r2SCAN meta-GGA predicts that a (010)-oriented slab of Ag<sub>2</sub>Sr<sub>2</sub>Ge (thickness t ≈ 12 Å (ordered-cell indices), Cd substitution at the outermost Ag sites) has a density of states within about 0.2 eV of the Fermi level of 0.385 states/eV per atom.